Formula & Method & Remark & Result \\
\hline
the reaction cyclo[CCCH2CH2CHCHCH2CH2]* + O* → cyclo[CCCH2CH2CHCHCH2CH]* + OH* on Ru(0001) & harmonic transition-state theory on rev-vdW-DF2 & this method missed its lab check on barriers & log10 of the forward rate coefficient in s⁻¹ per surface site at 200 °C, for unit coverages of the reactants -0.6; log10 of the forward rate coefficient in s⁻¹ per surface site at 300 °C, for unit coverages of the reactants 1.7; log10 of the forward rate coefficient in s⁻¹ per surface site at 400 °C, for unit coverages of the reactants 3.4; log10 of the reverse rate coefficient in s⁻¹ per surface site at 300 °C, for unit coverages of the reacting species 4.5 \\
elementary step CHCHO* + * → CCHO* + H* on Mo(321) & harmonic transition-state theory on r2SCAN+rVV10//rev-vdW-DF2 & the same calculation in rev-vdW-DF2 missed its lab check on barriers & log10 of the forward rate coefficient in s⁻¹ at 200 °C 10.5; log10 of the forward rate coefficient in s⁻¹ at 300 °C 11.0; log10 of the forward rate coefficient in s⁻¹ at 400 °C 11.3; log10 of the reverse rate coefficient in s⁻¹ per surface site at 300 °C, for unit coverages of the reacting species 3.3 \\